r2SCAN+rVV10 run on amorphous Al₂O₃ with 7.2 OH/nm², reaction C3H9OSi* + H2 → C3H10OSi + H* at a full inhibitor layer of (dimethylamino)trimethylsilane (bound by SiMe3(NMe2) + H* → SiC3H9* + C2H7N; 2.7 per nm²), 1.11 nm² surface unit cell (remark: one patch of a glass that a learned potential made; the slab has a lower form) finished: length of the new H-Al bond in the product = 1.60 Å